crystal & case & functional & remark & bond length of the newly formed Hf–Cl bond in the product state [Å] \\
\hline
chlorinated monoclinic HfO2 (-111) slab, with terminal Cl at 2.3 per nm² and bridging Cl at 6.9 per nm² & etch step *HfCl3 + HCl(g) → *HfCl3-Cl + H (on 1 O) (HCl splitting its H-Cl bond), simulation cell with a 1.31 nm² cross-section parallel to the surface & r²SCAN+rVV10 & includes the strain of a crowded layer & 2.48 \\